monoclinic HfO2 (P21/c), C on O's site next to a vacancy of O, on the O site with 4 Hf neighbours at a mean 2.20 Å and the O site with 3 Hf neighbours at a mean 2.08 Å, net spin 0 μB at charge +2 and 1 μB at charge +1, in a metastable form at charge +2; HSE06 (remark: one charge is never the lowest (negative U); a lower electronic state was found; the host also self-traps holes; such energies were too low in their lab check); classical (Franck-Condon) emission energy for radiative hole capture at charge +1 0.38 eV; vertical valence-band-to-defect transition energy, initial charge +2 5.14 eV
alpha-Al2O3 (R-3c), Zn on Al's site, net spin 2 μB at charge +1 and 1 μB at charge 0; r2SCAN (remark: such energies were too low in their lab check); vertical optical emission energy, conduction band to defect, charge +1 before capture 6.30 eV; vertical valence-band-to-defect transition energy, initial charge +1 0.85 eV
gallium monoarsenide, complex formed by an As vacancy and a C dopant on an As site, net spin moment: 0 μB for charge +2, 1 μB for charge +1; r2SCAN (remark: one charge is never the lowest (negative U); such energies were too low in their lab check); vertical optical emission energy, conduction band to defect, charge +2 before capture 0.44 eV; vertical valence-band-to-defect transition energy, initial charge +2 0.52 eV
4H-carborundum (P63mc), complex formed by a Mg dopant on a Si site and a B dopant on a C site, hk pair with h on the Si sublattice and k on the C sublattice, net magnetic moment 1 μB when the charge is 0 and 0 μB when it is -1; HISS (remark: one charge is never the lowest (negative U); such values missed their lab check); vertical optical emission energy, conduction band to defect, charge 0 before capture 2.33 eV; vertical photoionization energy for electron emission from charge state -1 3.22 eV; classical (Franck-Condon) emission energy for radiative hole capture at charge -1 0.46 eV; vertical valence-band-to-defect transition energy, initial charge 0 1.35 eV
diamond cubic Si (Fd-3m), Ge on Si's site next to S on Si's site, net spin 0 μB at charge +2 and 1 μB at charge +1; r2SCAN (remark: such energies were too low in their lab check); vertical optical emission energy, conduction band to defect, charge +2 before capture 0.51 eV; vertical photoionization energy for electron emission from charge state +1 0.66 eV; classical (Franck-Condon) emission energy for radiative hole capture at charge +1 0.11 eV; vertical valence-band-to-defect transition energy, initial charge +2 0.26 eV
C-type yttrium sesquioxide, Fe dopant on an Y site, yttrium site having 6 oxygen neighbours, mean distance 2.28 Å, excess of spin-up over spin-down worth 4 μB at charge +1 and 5 μB at charge 0; HSE06 (remark: such energies were too low in their lab check); vertical optical emission energy, conduction band to defect, charge +1 before capture 3.36 eV
bixbyite diindium trioxide (Ia-3), Mg dopant on an In site, In site, CN = 6 (O), d_avg = 2.19 Å, M = 1 μB (q = 0), 0 μB (q = -1), metastable at q = -1; HISS (remark: the same atoms are lower as another defect; the host also self-traps holes; such values missed their lab check); classical (Franck-Condon) emission energy for radiative hole capture at charge -1 0.11 eV; vertical valence-band-to-defect transition energy, initial charge 0 2.83 eV
alpha-quartz GeO2 (P3121), vacancy of Ge, net spin 1 μB at charge -1 and 0 μB at charge -2, in a metastable form at charge -1; HSE06 (remark: one charge is never the lowest (negative U); such energies were too low in their lab check); vertical optical emission energy, conduction band to defect, charge -1 before capture 0.48 eV; vertical valence-band-to-defect transition energy, initial charge -1 5.11 eV